Computed values

Si, S–Al complex (S<sub>Si</sub>–Al<sub>Si</sub>), charge 0, spin 1/2, about Cs symmetry, nucleus: Si with 4 Si at 2.35 to 2.36 Å, 3.66 Å from the atom with the most spin by HSE06 → Voronoi atomic spin population ρ 0.021 electrons, s contribution to the site's PAW-sphere spin magnetisation 0.002 electrons, integrated p spin density inside the atomic PAW sphere 0.002 electrons, N<sub>d</sub>↑ − N<sub>d</sub>↓ in the atom's PAW sphere 0.002 electrons